First-principles data

Crystal & Symmetry & Method & Interband contribution to ε2 at 3 eV & Interband contribution to ε2 at 5 eV \\
\hline
monoclinic lanthanum tungsten carbide (La2W2C3) & C2/m, #12 & r²SCAN & 11 & 9.5 \\